Within PBE+D3(BJ), CdI2-type magnesium iodide [P-3m1] is found to have a static dielectric constant ε_0 of 7.6.